{"formula": "Fe7Pt", "sg": "Im-3m", "xc": "DFT-r2SCAN", "net magnetization [μB per atom]": 2.5}
{"formula": "K2MgS4Sn", "sg": "I-42m", "xc": "r2SCAN+rVV10", "net magnetization [μB per atom]": 0.0}
{"formula": "AuGa2Mg", "sg": "P-3m1", "xc": "DFT-r2SCAN", "net magnetization [μB per atom]": 0.0}
{"formula": "N3TmW", "sg": "C2/c", "xc": "DFT-r2SCAN", "remark": "4f moments left out", "net magnetization [μB per atom]": 0.0}
{"formula": "C9NTi10", "sg": "P4/m", "xc": "DFT-r2SCAN", "net magnetization [μB per atom]": 0.0}
{"formula": "N8Si3Ta4", "sg": "P6_3/mmc", "xc": "DFT-r2SCAN", "net magnetization [μB per atom]": 0.0}
{"formula": "AlBaP3Th", "sg": "Pnma", "xc": "DFT-r2SCAN", "net magnetization [μB per atom]": 0.0}
{"formula": "Ge8KSb4Te4Zr8", "sg": "Cmmm", "xc": "r2SCAN+rVV10", "net magnetization [μB per atom]": 0.0}
{"formula": "Pt9Sn2Tm", "sg": "P-3m1", "xc": "DFT-r2SCAN", "remark": "4f moments left out", "net magnetization [μB per atom]": 0.0}
{"formula": "Cs2O4SiSr", "sg": "Pca2_1", "xc": "DFT-r2SCAN", "net magnetization [μB per atom]": 0.0}
{"formula": "PbPt8", "sg": "I4/mmm", "xc": "DFT-r2SCAN", "net magnetization [μB per atom]": 0.0}
{"formula": "O8VYZr2", "sg": "I-4", "xc": "DFT-r2SCAN", "net magnetization [μB per atom]": 0.0}
{"formula": "IP2SeZr3", "sg": "R3m", "xc": "r2SCAN+D4", "net magnetization [μB per atom]": 0.0}
{"formula": "GdHfO28Si8Y6", "sg": "P1", "xc": "DFT-r2SCAN", "remark": "the magnetic order is undecided", "net magnetization [μB per atom]": 0.1}
{"formula": "InS2Tl-II", "xc": "r2SCAN+rVV10", "net magnetization [μB per atom]": 0.0}
{"formula": "Te2Zr", "sg": "Fd-3m", "xc": "r2SCAN+D4", "net magnetization [μB per atom]": 0.0}